Computed values

| Compound | Case | Theory | Remark | Initial-state contribution to the O 1s binding energy shift from the average over O atoms in the defect-free film [eV] | Initial-state oxygen 1s core-electron binding energy minus that of the same atom without the defect [eV] |
|---|---|---|---|---|---|
| am-InGaZnO$_4$ | O atom (bonded to 3 Ga; 2.60 Å from the defect) at interstitial H (charge -1; as H on metal; nearest metals Ga at 1.7 Å, Zn at 1.8 Å, Ga at 2.9 Å, Zn at 2.9 Å and Ga at 3.2 Å) | r²SCAN | not checked against measurements; a learned potential made the glass; usually not the lowest form at this charge; without the cell's charged background, about 0.2 eV higher per unit of positive charge; with the core hole its sign may differ | 0.47 | -0.03 |